Simulation summary

ordered Mg2.5Zn0.5Al (space group Cmcm, #63); r2SCAN; ρλ product along the least favorable axis 15.4 ×10⁻¹⁶ Ω m²
Ca2ZrRh4As3 (space group P-4m2, #115); r2SCAN; ρλ product along the least favorable axis 30.2 ×10⁻¹⁶ Ω m²
Sc11Mg13 (space group Cmmm); r2SCAN; ρλ product along the least favorable axis 24.0 ×10⁻¹⁶ Ω m²; spin polarization of the current -15 %
Ti4VGa3 (space group I4/mcm); r2SCAN; ρλ product along the least favorable axis 53.7 ×10⁻¹⁶ Ω m²; spin polarization of the current 18 %
HfRh (space group Immm); r2SCAN; ρλ product along the least favorable axis 34.9 ×10⁻¹⁶ Ω m²
Ca2ScTcO6 (space group P21/c); r2SCAN; ρλ product along the least favorable axis 399 ×10⁻¹⁶ Ω m²; spin polarization of the current 100 %
La2ScMg3 (space group P4/mmm, #123); r2SCAN; ρλ product along the least favorable axis 33.1 ×10⁻¹⁶ Ω m²
YCrSi2 (space group Cmcm, #63); r2SCAN; ρλ product along the least favorable axis 77.3 ×10⁻¹⁶ Ω m²